Calculated properties

Compound, Symmetry, Case, Method, Remark, Result
3R-NbS₂, -, -, PBEsol+DMFT, -, largest lasting moment of a d shell in the paramagnet 0.259 μB; largest instantaneous moment of a d shell 1.690 μB; mass enhancement of the quasiparticles 1.181
KMnAs, P4/nmm, -, PBEsol+DMFT, not the ground state, largest lasting moment of a d shell in the paramagnet 2.629 μB; largest instantaneous moment of a d shell 3.058 μB
Hf3FeNi2, P4/mmm, -, PBEsol+DMFT, -, largest lasting moment of a d shell in the paramagnet 0.319 μB; largest instantaneous moment of a d shell 1.670 μB; mass enhancement of the quasiparticles 1.260
MnNi2As, P4/mmm, "-2.4% biaxial strain in the (001) plane, other dimensions held", PBEsol+DMFT, -, largest lasting moment of a d shell in the paramagnet 2.594 μB; largest instantaneous moment of a d shell 2.990 μB
Pb₂SnNb₃O₉, "Cmmm, orthorhombic", +2.25% shear strain between [100] and [001], PBEsol+DMFT, -, largest lasting moment of a d shell in the paramagnet 0.193 μB; largest instantaneous moment of a d shell 1.486 μB; mass enhancement of the quasiparticles 1.182
MnFe₂PtCo₂, "P4mm, tetragonal", -, PBEsol+DMFT, -, largest lasting moment of a d shell in the paramagnet 3.495 μB; largest instantaneous moment of a d shell 3.670 μB
Mn₂FeCoNi₂, "P3m1, trigonal", +1.5% shear strain between [11-20] and [1-100], PBEsol+DMFT, -, largest lasting moment of a d shell in the paramagnet 3.468 μB; largest instantaneous moment of a d shell 3.640 μB
AuVTe2, R-3m, at 15 GPa, PBEsol+DMFT, -, largest lasting moment of a d shell in the paramagnet 0.359 μB; largest instantaneous moment of a d shell 1.998 μB; mass enhancement of the quasiparticles 1.372
CrAu₇, "P4/mmm, tetragonal", -, PBEsol+DMFT, -, largest lasting moment of a d shell in the paramagnet 4.441 μB; largest instantaneous moment of a d shell 4.507 μB
VPt₂S₆, "P3̄m1, trigonal", -, PBEsol+DMFT, -, largest lasting moment of a d shell in the paramagnet 1.018 μB; largest instantaneous moment of a d shell 1.971 μB; mass enhancement of the quasiparticles 1.827
NbRu2Al6, Fmmm, -, PBEsol+DMFT, -, largest lasting moment of a d shell in the paramagnet 0.685 μB; largest instantaneous moment of a d shell 1.855 μB; mass enhancement of the quasiparticles 1.358
zinc-blende MoN, -, -, PBEsol+DMFT, -, largest lasting moment of a d shell in the paramagnet 0.488 μB; largest instantaneous moment of a d shell 1.843 μB; mass enhancement of the quasiparticles 1.535